Simulation summary

DFT-r2SCAN run on monoclinic In4SiS4 in #9, +2% strain applied along the [010] axis finished: CBM effective mass = 0.24 mₑ
SevenNet-0 (machine-learned potential) run on tetragonal Ba5Sb2OSe in #123 finished: formation energy per atom = -1.6 eV per atom
SCAN+rVV10 run on tetragonal HfAgBaNaS4 in #82 finished: CBM effective mass = 1.05 mₑ
HSE06@PBE run on rhombohedral Ag3AsSe3 in #161, +1.5% (0001) biaxial strain finished: calculated bandgap = 1.5 eV